compound; symmetry; functional; remark; net spin moment [μ_B/atom]
AsNaSr; P4/nmm; DFT (PBE); -; 0.0
Mg6RuTb; P4/mmm; r2SCAN meta-GGA; 4f moments left out; 0.0
MgMnCu2P2; Pmn21; r2SCAN meta-GGA; -; 0.0
gadolinium phosphide (GdP); Fm-3m; DFT (PBE); -; 3.5
G-phase Hf6Ni16Si7; -; r2SCAN meta-GGA; -; 0.0
Ni3O4Pd; Pm-3m; r2SCAN+U; -; 0.0
BMg2MnN3; P4/mmm; r2SCAN meta-GGA; -; 0.0
TmNi4In; F-43m; DFT (PBE); 4f moments left out; 0.0
Ca3Ag2Al7; R-3m; DFT (PBE); -; 0.0
I4PdRb2; P4/mmm; r2SCAN+rVV10; -; 0.0
K2BrCl; R-3m; HSEsol; -; 0.0
CsGdSe3Zn; Cmcm; DFT (PBE); -; 0.0